formula; space group; theory; result
CsH₃Se₂O₈; P2₁/c, #14; r2SCAN; elastic stiffness constant C46 -0.7 GPa
CaCuSb; P6₃/mmc, #194; r2SCAN; "elastic stiffness constant C11 149 GPa; elastic stiffness constant C12 46.8 GPa; elastic stiffness constant C13 25.6 GPa; elastic stiffness constant C33 70.9 GPa; elastic stiffness constant C44 31.3 GPa"
SrVSiO₅; C2/c, #15; r2SCAN+U; elastic stiffness constant C46 12.0 GPa
Ba₂MgMoO₆; Fm3̄m, #225; r2SCAN; "elastic stiffness constant C11 218 GPa; elastic stiffness constant C12 92.7 GPa; elastic stiffness constant C44 98.0 GPa"
CuAu₅Ga₄; C2/m, #12; r2SCAN; elastic stiffness constant C46 -3.0 GPa
C₈H₃₄Al₂N₆O₁₆P₄; P1̄, #2; r2SCAN+rVV10; "elastic stiffness constant C44 18.3 GPa; elastic stiffness constant C55 14.8 GPa; elastic stiffness constant C66 13.0 GPa; elastic stiffness constant C14 4.9 GPa; elastic stiffness constant C15 -3.0 GPa; elastic stiffness constant C16 3.0 GPa"
In₂S; P31m, #157; r2SCAN+rVV10; "elastic stiffness constant C11 57.0 GPa; elastic stiffness constant C12 13.0 GPa; elastic stiffness constant C13 21.5 GPa; elastic stiffness constant C33 49.0 GPa; elastic stiffness constant C44 15.7 GPa; elastic stiffness constant C15 13.1 GPa"
V6CrGa; Pm-3; r2SCAN; "elastic stiffness constant C11 311 GPa; elastic stiffness constant C12 101 GPa; elastic stiffness constant C44 81.1 GPa"